DFT results

Au3TaSe4 (P-43m) was studied in PET-OMAD-S (machine-learned potential), where its vL (polycrystal) equals 2.668 km/s, its transverse acoustic velocity vT in polycrystalline form equals 1.461 km/s and its Debye temperature from elastic constants equals 160.4 K.